First-principles data

optB88-vdW//r²SCAN+rVV10 predicts that RuO4 adsorbed on a full inhibitor layer of bis(dimethylamino)dimethylsilane (bound by SiMe2(NMe2)2 + H* → SiC4H12N* + C2H7N; 0.7 per nm²) on methylated amorphous SiO2 (a model of SiOCH), with 2.8 Si-CH3 and 1.4 OH per nm² (1.45 nm² cell) (remark: not checked against measurements; one patch of a glass that a learned potential made; the slab may have a lower form) has an adsorption energy for molecular (undissociated) adsorption, negative if favourable of -0.61 eV. DD-r²SCAN predicts that Cu_Si in Si (net spin moment: 1 μB for charge 0, 0 μB for charge -1) (remark: the spin is unsure; a lower electronic state was found; such values missed their lab check) has a free-to-bound emission linewidth at 0 K (hole capture in charge state -1) of 0.08 eV. HSE06 ΔSCF on r²SCAN+rVV10 geometries predicts that a surface Zn atom (bonded to 3 O, and to Cl of the adsorbate; 1.6 Å below the adsorbate-free surface's top heavy atom) beside intact adsorbed AlMe2Cl on clean amorphous InGaZnO4 surface (areal coverage of 0.86 per square nanometer) (remark: its lab check passed, but had no case like this; one small patch, and a learned potential made the glass; at best metastable, as a reacted form is lower) has a Zn 2p3/2 relative binding energy (substrate line set to zero) of 0.36 eV. transition-state theory on rev-vdW-DF2//r²SCAN+rVV10 gives the etch step (*Si)2(*SiH)GeF + HF(g) + H2O(g) → (*Si)(*SiH)GeF2 + *SiH + H2O(g) (HF breaking the Ge-Si back bond, with H2O as the proton's relay) on H-terminated Si0.5Ge0.5(100)-(2×1) surface with one H per dimer atom (initial Ge site coordination: 1 F at 1.76 Å + 3 Si at 2.40/2.41/2.45 Å, A_cell = 1.22 nm²) (remark: r2SCAN+rVV10 missed its lab check on barriers; one random arrangement of the alloy; other bonds change too) a log10 of the rate constant (s⁻¹) from the adsorbed state at 25 °C of -13.8, a log10 of the rate constant (s⁻¹) from the adsorbed state at 250 °C of -2.9 and a log10 of the rate constant (s⁻¹) from the adsorbed state at 600 °C of 2.9.